Calculated properties

According to r²SCAN, CaCuF6 (P-1) has an elastic tensor component C45 of -6.4 GPa, an elastic tensor component C46 of 3.0 GPa and an elastic tensor component C56 of 6.8 GPa.